PBE0-D3(BJ) run on gas-phase reaction GeBr2 → GeBr + Br finished: bond dissociation enthalpy at 298 K = 334.6 kJ/mol, reaction entropy at 298 K and 1 bar = 114 J/(mol K)
LC-ωPBE-D3(BJ)/SMD//B3LYP-D4 run on Si–Si oxidation by HO2⁻(aq) in silicon modeled as the SiH2(OH)-SiH2F cluster, with 3 extra water molecules treated explicitly, 1 mol L⁻¹ etchant, oxidation via a multistep mechanism (remark: this method missed its lab check) finished: Gibbs energy of the reactant complex relative to the separated reactants (25 °C) = -17.6 kJ/mol, Gibbs energy of the first transition state relative to the separated reactants (Si-O forms and 2 H transfers, 25 °C) = -1.7 kJ/mol, Gibbs energy of the intermediate relative to the separated reactants (with the bond whole, 25 °C) = -34.2 kJ/mol, Gibbs energy of the second transition state relative to the separated reactants (Si-O forms, Si-Si breaks, O-O breaks and 3 H transfers, 25 °C) = 10.1 kJ/mol, Gibbs energy of the product complex relative to the separated reactants (25 °C) = -586.9 kJ/mol
LAK on r2SCAN geometries run on amorphous Ga-Zn oxide (Ga:Zn = 5:1), Ga atom (bonded to 4 O; 3.87 Å from the defect) (the higher in coupling of 2 such) at an O vacancy holding one H (charge -1; as H on metal; the missing O was bonded to 3 Ga; nearest metals Ga at 1.6 Å, Ga at 1.8 Å, Ga at 2.1 Å, Ga at 3.4 Å and Ga at 3.4 Å) (remark: such values missed their lab check; a learned potential made the glass; metals trap two of the electrons, and in HSE06 such forms are almost never as stable as charge +1) finished: quadrupole coupling C_Q of ⁷¹Ga = 13.2 MHz
CCSD(T)//ωB97X-D3(BJ) run on gaseous V(SH), name: (sulfanyl)vanadium (remark: not checked against measurements) finished: vertical ionization energy = 7.03 eV, adiabatic ionization energy = 6.99 eV, adiabatic electron affinity = 1.12 eV